{"formula": "amorphous Si3N4 with 4.3 NH2 and 4.3 NH per nm²", "case": "C atom (in C7H6O; bonded to H and 2 C; one of 5 alike) of reacted benzaldehyde (inserted into a surface Si-N bond), coverage 0.86 per nm²", "xc": "HSE06 ΔSCF on r2SCAN+rVV10 geometries", "remark": "not checked against measurements; one small patch, and a learned potential made the glass; the surface is metastable, as it has a lower form; other products may be lower", "core-level C 1s binding-energy shift (relative to C bonded to H and 2 C in gaseous benzaldehyde, 1.38 and 1.39 Å from its heavy neighbours) [eV]": -1.13}
{"formula": "Si3N4 film on the GaN(1-100) substrate", "case": "model's 44 N atoms bonded to three Si in the amorphous Si3N4 in a stack", "xc": "PBEsol on HSE06 geometries", "remark": "atoms' shifts narrowly missed their lab check; one small model of the interface; includes this model's interface dipole", "mean initial-state ΔBE(N 1s) relative to the GaN interior average [eV]": -1.14, "min ΔEB(N 1s, initial state) relative to the GaN interior mean [eV]": -2.25, "maximum nitrogen 1s binding-energy shift neglecting final-state relaxation, relative to the GaN-interior mean [eV]": -0.47}
{"formula": "amorphous GaZnO_x (Ga/Zn = 5/1)", "case": "Ga atom (neighbours O at 1.88, 1.91, 1.96 and 2.04 Å; H at 1.71 Å; nearest metal Ga at 2.89 Å; 1.71 Å from the defect) at an O vacancy holding one H (charge 0; as H on metal; the missing O was bonded to 3 Ga; nearest metals Ga at 1.7 Å, Ga at 1.9 Å, Ga at 2.1 Å, Ga at 3.4 Å and Ga at 3.5 Å)", "xc": "HSE06 on r2SCAN geometries", "remark": "not checked against measurements; a learned potential made the glass; it may ionize in a larger cell; this method's Ga and In couplings were 30 to 70% too small in two measured radicals; the isotropic part lacks core polarization; this form is never the stable one in HSE06", "⁶⁹Ga isotropic hyperfine coupling constant [MHz]": 738, "⁶⁹Ga principal hyperfine coupling (smallest in magnitude) [MHz]": 704, "⁶⁹Ga hyperfine coupling Ayy (intermediate-magnitude principal value) [MHz]": 706, "largest-magnitude ⁶⁹Ga A-tensor principal component [MHz]": 804}
{"formula": "adsorbed CH3CH2CH2CH2 on silicon-terminated MoSi2(10-11) (hexagonal polymorph)", "xc": "rev-vdW-DF2", "net Bader charge of the adsorbate [e]": -0.61, "adsorption-induced work function shift Δφ for a surface area of 1.07 nm² per adsorbate [eV]": -0.46, "highest-frequency harmonic mode of the adsorbate [cm-1]": 3004}